GGA-PBEsol gives HfFeCoGa (F-43m) an E_form of -0.47 eV per atom.

HSE06 hybrid DFT gives NbPt2 intermetallic (I4/mmm, #139) (remark: doubtful: it includes the strain energy of another functional's geometry) an E_form of -0.86 eV per atom.

mBEEF predicts that CaCuAl (I4/mmm) has an E_form of -0.29 eV per atom.

r2SCAN meta-GGA gives the barium palladium platinum oxide BaPdPt2O6 (Cmmm, #65) an E_form of -1.08 eV per atom.

PET-OMAD-S (machine-learned potential) predicts that ScAu2Zn intermetallic (Fm-3m, #225) has an E_form of -0.63 eV per atom.

SOGGA gives Li2LaBiSe2S2 (P2/m, #10) (remark: doubtful: it includes the strain energy of another functional's geometry) an E_form of -1.20 eV per atom.

OFR2 predicts that the titanium molybdenum silicide TiMoSi2 (Immm, #71) (remark: doubtful: it includes the strain energy of another functional's geometry) has an E_form of -0.32 eV per atom.

r2SCAN meta-GGA gives the tin silicide SnSi5 (I-4m2, #119) an E_form of 0.10 eV per atom.

r2SCAN meta-GGA gives the sodium yttrium bismuth selenide Na2YBiSe4 (P2/m, #10) an E_form of -1.43 eV per atom.

DFT-LDA predicts that the indium bismuth oxide InBiO4 (C2/c, #15) (remark: doubtful: it includes the strain energy of another functional's geometry) has an E_form of -1.22 eV per atom.

rev-vdW-DF2 predicts that Cs2TlTaSe4 (I-42m) has an E_form of -0.99 eV per atom.

GGA-PBEsol predicts that Sr2AgAl intermetallic (Fm-3m, #225) has an E_form of -0.13 eV per atom.

r²SCAN+D3(BJ)-ATM predicts that the cadmium mercury tin telluride CdHg2SnTe4 (I-4, #82) has an E_form of -0.17 eV per atom.

r2SCAN meta-GGA gives In2B4As3Sb3 (P3m1, #156) an E_form of 0.20 eV per atom.

MACE-MPA-0 (machine-learned potential) gives K4OBrI (I4mm) an E_form of -1.51 eV per atom.

GGA-PBEsol gives the titanium niobium aluminum carbide TiNb5Al2C4 (P3m1, #156) an E_form of -0.68 eV per atom.

RPA@r²SCAN predicts that the titanium zinc nitride Ti2ZnN (Cmcm, #63) has an E_form of -1.05 eV per atom.

HSE06 hybrid DFT predicts that KZnHgGaSe4 (I-4) has an E_form of -0.68 eV per atom.

GGA-PBEsol predicts that Zr2As (I4/mmm) has an E_form of -0.98 eV per atom.

HSE06 hybrid DFT gives the lanthanum iridium germanide LaIrGe (P6_3/mmc, #194) (remark: doubtful: it includes the strain energy of another functional's geometry) an E_form of -0.91 eV per atom.

vdW-DF-C09 gives Li2ZnGeTe2Se2 (P1) an E_form of -0.59 eV per atom.

r2SCAN meta-GGA gives the strontium aluminum gallium telluride SrAlGaTe4 (I222, #23) an E_form of -0.94 eV per atom.

HSE06 hybrid DFT gives Ga6N2P2SbAs (P1, #1) an E_form of -0.25 eV per atom.

optPBE-vdW predicts that Mo2S3Te (Pm) has an E_form of -0.80 eV per atom.